First-principles data

PBE0-D3(BJ) on r2SCAN+rVV10 geometries gives the reaction Ge-O + HCl → Ge-Cl + H-O of one molecule with one Ge-O bond in GeO2 glass (at one 1.74 Å bond picked as typical, with the attacked Ge bonded to 4 O, and the leaving O to 2 Ge at an angle of 126° to the bond) (remark: the same calculation in r2SCAN+rVV10 missed its lab check on reaction energies; a learned potential made the glass; the attacked bond doesn't fully break) a reaction energy ΔE referenced to the isolated molecule and the bare glass, negative if favorable of 0.76 eV.
optB88-vdW//rev-vdW-DF2 predicts that the reaction CH3OH* → CH2OH* + H* on Rh(111) precovered with 1.9 (Cp) per nm² (1.57 nm² cell) (remark: not checked against measurements) has a reaction energy with each species adsorbed separately of 0.00 eV.
rev-vdW-DF2 predicts that the reaction CHCHCCC* → C2H2* + CCC* on Co/Si-terminated CoSi2(110) (remark: not checked against measurements) has a reaction energy with each species adsorbed separately of 1.10 eV.
r2SCAN+rVV10 predicts that the reaction Si-O + CH3OH → Si-OCH3 + H-O of one molecule with one Si-O bond in amorphous organosilicate dielectric (SiCOH) with a CH2 bridge fraction of 0.25 (model composition Si32C16O48H32) (mean over 3 typical bonds) (remark: this method missed its lab check on reaction energies; the glass is a bond-switching model) has a reaction energy ΔE referenced to the isolated molecule and the bare glass, negative if favorable of 1.07 eV.
optB88-vdW//rev-vdW-DF2 gives the reaction Ti(N(CH3)2)Cl2* → TiCl2* + N(CH3)2* on Si-terminated C49-TiSi2(021) (axes a < c < b) (remark: this method puts whole depositions too far uphill) a reaction energy with each species adsorbed separately of -0.35 eV.
r2SCAN+rVV10//rev-vdW-DF2 predicts that the dissociation of adsorbed CH3OH into adsorbed CH2OH and H on I-precovered Mo(321) (6.3 I atoms per nm²) (1.11 nm² cell) (remark: not checked against measurements) has a reaction energy with each species adsorbed separately of -0.11 eV.
rev-vdW-DF2 gives the MoSi2(110) surface step MoBr3(a) → MoBr2(a) + Br(a) (tetragonal phase, Mo/Si-terminated) (remark: this method puts whole depositions too far uphill) a reaction energy with each species adsorbed separately of 0.10 eV.
RPBE//rev-vdW-DF2 predicts that W(CH2)(CH3)5(ads) → W(CH3)5(ads) + CH2(ads) on W(110) (remark: this method puts whole depositions too far uphill) has a reaction energy with each species adsorbed separately of -1.55 eV.
RPBE//rev-vdW-DF2 gives SiClF* → SiCl* + F* on Si-terminated HfSi(210) (b < c < a) (remark: not checked against measurements) a reaction energy with each species adsorbed separately of -0.21 eV.
rev-vdW-DF2 predicts that the Al(CH3)3* + NiCl2* → Al(CH3)3Cl* + NiCl* step on the (10-11) surface of Ni2Al3 with Al termination (remark: this method puts whole depositions too far uphill) has a reaction energy with each species adsorbed separately of 0.07 eV.
optB88-vdW//rev-vdW-DF2 predicts that the cleavage of CH3C(CH)O* into CH2C(CH)O* and H* on Al/Cu-terminated η2-CuAl(001) (setting with b shortest and a longest) (remark: not checked against measurements) has a reaction energy with each species adsorbed separately of 0.30 eV.
RPBE//rev-vdW-DF2 gives loss of the cyclo-CH2CH2CHCHCH2CHCHCH ligand from Pt(cyclo-CH2CH2CHCHCH2CHCHCH)(CH3)2* to the Pt(111) surface, leaving Pt(CH3)2* (remark: this method puts whole depositions too far uphill; an adsorbate's ring lies on the surface, and has nearly left its metal) a reaction energy with each species adsorbed separately of -0.49 eV.
r2SCAN+rVV10//rev-vdW-DF2 predicts that HCHO(a) → CH2(a) + O(a) on Ti5Si3(0001)-Si/Ti (remark: not checked against measurements; run without spin, with rev-vdW-DF2's change with spin added; the program warned about an electronic state; an adsorbed atom has sunk below the surface) has a reaction energy with each species adsorbed separately of -2.79 eV.
r2SCAN+rVV10 predicts that the reaction Sn-O + HF → Sn-F + H-O of one molecule with one Sn-O bond in ZnSnO3 glass (at one 1.96 Å bond picked as typical, with the attacked Sn bonded to 5 O, and the leaving O to 1 Sn and 2 Zn at angles of 110° and 112° to the bond) (remark: this method missed its lab check on reaction energies; a learned potential made the glass; other bonds change too; the search is unsure in glasses with a metal; the molecule falls apart with no barrier; the attacked bond doesn't fully break; includes a lasting rearrangement of the glass) has a reaction energy ΔE referenced to the isolated molecule and the bare glass, negative if favorable of -0.83 eV.
ωB97M-V//r2SCAN+rVV10 gives the ligand transfer F* + SiCl2(CH3)2 → Cl* + SiFCl(CH3)2, which hands Cl to a top Sc atom (originally bonded to 6 F) on ScF3(100) surface at a six-coordinate site (1.62 nm² cell) (remark: not checked against measurements; other bonds change too) a reaction energy from the strongest-bound state located to the separated products of 1.20 eV.
rev-vdW-DF2 predicts that the reaction Hf(CH3O)(MeCp)* → Hf(MeCp)* + CH3O* on Hf/N-terminated HfN(100) (remark: this method puts whole depositions too far uphill) has a reaction energy with each species adsorbed separately of 1.10 eV.
rev-vdW-DF2//r2SCAN+rVV10 predicts that the reaction In(CH3)3(g) → In(CH3)2* + CH3* (dissociative adsorption; In(CH3)2 goes to the P atom and CH3 to the In atom) at two bonded surface atoms (bare In and bare P) on clean InP(110) (1.47 nm² cell) (remark: not checked against measurements; other bonds change too) has a ΔE_rxn (separated reactants → product) of -1.31 eV.
rev-vdW-DF2//r2SCAN+rVV10 gives the etch step *Ti + *OH + HF(g) → *Ti-F + H2O(g) (HF turning OH into H2O, with its F going to Ti) on SrO-terminated tetragonal SrTiO3(001), hydroxylated, bearing 3.3 μ2-OH between Sr pairs and 3.3 lattice OH per nm² (1.21 nm² cell) (remark: not checked against measurements; the surface is metastable, as it has a lower form) a net reaction energy including product desorption, relative to the separated reactants of -0.30 eV.
r2SCAN+rVV10 gives the reaction N2H4 → NHNH2* + H* (dissociative adsorption) on bare Ti(0001) (1.19 nm² cell) (remark: not checked against measurements; r2SCAN+rVV10's magnetism here may be an artefact) a ΔE_rxn from the separated reactants to the product of -3.76 eV.
rev-vdW-DF2 gives dissociation of H from adsorbed BH2OC(CF3)(CHC(CF3)(O)), leaving BHOC(CF3)(CHC(CF3)(O))* with H* also adsorbed, at Ir(100) (remark: not checked against measurements; a lower, chelated state may have been missed) a reaction energy with each species adsorbed separately of -1.41 eV.
rev-vdW-DF2 predicts that the reaction Ni(CO)* → Ni* + CO* on Si-terminated NiSi2(111) precovered with 15.6 Ni per nm² (1.15 nm² cell) (remark: this method puts whole depositions too far uphill) has a reaction energy with each species adsorbed separately of 0.29 eV.
RPBE//r2SCAN+rVV10 gives the etch step *PH + HBr(g) → Br (on 1 Ga) + *PH-H (HBr splitting its H-Br bond; once the site has reacted with 1 HBr) on bare GaP(110) (1.25 nm² cell) (remark: not checked against measurements) a ΔE from the separated reactants to the product of -0.10 eV.
RPBE//r2SCAN+rVV10 predicts that the reaction SbH* → Sb* + H* (decomposition of an adsorbed fragment; the group's H moves to a surface Ge atom that is three or more bonds from its site) bridging neighbouring atoms of two dimers in one row (Ge and Ge) on otherwise clean Ge(001)-(2×1) surface (2.56 nm² cell) (remark: not checked against measurements) has a reaction energy of -0.22 eV.
r2SCAN+rVV10//rev-vdW-DF2 gives the elementary step Al(C2H5)3Br(ads) + ZrBr3(ads) → Al(C2H5)2Br(ads) + Zr(C2H5)Br3(ads) on Al-terminated D0_23 ZrAl3(110) (remark: this method puts whole depositions too far uphill) a reaction energy with each species adsorbed separately of -1.23 eV.
rev-vdW-DF2 predicts that the reaction Al(N(CH3)2)2(iPr-amd)* → Al(N(CH3)2)2* + iPr-amd* on Al-terminated NiAl(100) (iPr-amd: N,N'-diisopropylacetamidinate) (remark: this method puts whole depositions too far uphill) has a reaction energy with each species adsorbed separately of -1.00 eV.
RPBE//rev-vdW-DF2 gives SiH3Cl* → SiH3* + Cl*, Ni/Si-terminated NiSi(111), 1.9 Me-amd nm⁻² precoverage (1.54 nm² cell, Me-amd: N,N'-dimethylacetamidinate) (remark: not checked against measurements; an adsorbed state may be short-lived; the layer rearranges into a higher form than its reference, and a lower one may exist; the search may have missed a lower arrangement of the layer) a reaction energy with each species adsorbed separately of -1.75 eV.
r2SCAN+rVV10//rev-vdW-DF2 gives the reaction cyclo[CCCH2CHCHCHCHCH]* → cyclo[CCCH2CCHCHCHCH]* + H* on Al/Cu-terminated θ-CuAl2(101) (remark: not checked against measurements) a reaction energy with each species adsorbed separately of 0.75 eV.
optB88-vdW//rev-vdW-DF2 predicts that the reaction SiH3CH3* → SiH2CH3* + H* on Si-terminated Mo3Si(110) precovered with 5.9 I per nm² (1.35 nm² cell) (remark: not checked against measurements) has a reaction energy with each species adsorbed separately of 0.50 eV.
RPBE//r2SCAN+rVV10 predicts that the reaction GeH3SiH3(g) → GeH3* + SiH3* (dissociative adsorption) at neighbouring atoms of two dimers in one row (bare Si and bare Si) on H/Si(001)-(2×1), H-covered everywhere but the reaction site (2.36 nm² cell) (remark: not checked against measurements; other bonds change too; the product isn't quite the equation's) has a ΔE_rxn from the separated reactants to the product of -0.75 eV.
r2SCAN+rVV10 predicts that the reaction Si-Si + CH3OH → Si-OCH3 + H-Si of one molecule with one Si-Si bond in hydrogenated amorphous silicon, with 10% H (modelled as H12Si108) (at one 2.43 Å bond picked for a low product, with the attacked Si bonded to 4 Si, and the leaving Si to 4 Si at angles of 62°, 91° and 119° to the bond) (remark: this method missed its lab check on reaction energies; a learned potential made the glass; some cells of the glass have a lower form) has a reaction energy ΔE referenced to the isolated molecule and the bare glass, negative if favorable of -1.33 eV.
r2SCAN+rVV10 gives the reaction Si-O + HCl → Si-Cl + H-O of one molecule with one Si-O bond in Al2SiO5 glass (at one 1.6 Å bond picked for a low transition state, with the attacked Si bonded to 4 O, and the leaving O to 1 Si and 1 Al at an angle of 115° to the bond) (remark: this method missed its lab check on reaction energies; a learned potential made the glass; other bonds change too; the search is unsure in glasses with a metal; the molecule falls apart with no barrier; the attacked bond doesn't fully break) a reaction energy ΔE referenced to the isolated molecule and the bare glass, negative if favorable of 0.37 eV.
RPBE//rev-vdW-DF2 predicts that the reaction HI* + O* → OH* + I* on Si-terminated Mo5Si3(110) (remark: not checked against measurements) has a reaction energy with each species adsorbed separately of -1.40 eV.